α-GaF3: calculated and measured properties

Band gap
- calculated, r²SCAN+D4: 5.55 eV
- calculated, GW (G0W0@PBE): 8.51 eV
- calculated, rev-vdW-DF2: 4.91 eV
- calculated, LAK, on the r²SCAN structure: 6.36 eV
- calculated, HSE06, on the r²SCAN structure: 7.73 eV
- calculated, DFT (LDA): 4.96 eV
- calculated, DFT (PBE): 4.66 eV
- calculated, TASK, on the r²SCAN structure: 7.93 eV
- calculated, rSCAN: 5.91 eV
- calculated, PBE0: 7.82 eV
- calculated, HLE17, on the r²SCAN structure: 6.42 eV
- calculated, DFT (r2SCAN): 6.22 eV
- calculated, hybrid DFT (HSE06): 7.55 eV
- calculated, PBEsol+D3(BJ): 4.73 eV
- expt.: 9.6 eV (rhombohedral)

Cohesive energy
- calculated, r²SCAN+rVV10: 4.37 eV/atom
- calculated, AFQMC, on the r²SCAN structure: 4.26 eV/atom
- calculated, diffusion Monte Carlo, on the r²SCAN structure: 4.48 eV/atom
- calculated, RPA, on the r²SCAN structure: 4.04 eV/atom
- calculated, diffusion Monte Carlo on cohesion (with LDA's fixed nodes): 4.48 eV/atom
- calculated, DFT (PBE): 4.11 eV/atom
- calculated, DFT (r2SCAN): 4.27 eV/atom
- calculated, AFQMC on cohesion (with the RPA's size correction): 4.25 eV/atom
- calculated, the RPA on formation and cohesion (on r²SCAN's orbitals): 4.04 eV/atom
- expt.: 4.35 eV per atom (heats of formation)

Lattice constant c
- calculated, rVV10: 13.36 Å
- calculated, revPBE+D3: 13.33 Å
- calculated, BEEF-vdW: 13.37 Å
- calculated, optB88-vdW: 13.29 Å
- calculated, vdW-DF3-opt2: 13.24 Å
- calculated, DFT (LDA): 12.99 Å
- calculated, DFT (PBE): 13.29 Å
- calculated, vdW-DF-cx: 13.23 Å
- calculated, MS2: 13.11 Å
- calculated, OFR2: 13.14 Å
- calculated, DFT (r2SCAN): 13.1 Å
- calculated, PBE0: 13.09 Å
- calculated, RPBE: 13.39 Å
- calculated, rev-vdW-DF2: 13.26 Å
- expt.: 12.97 Å (VF3 type)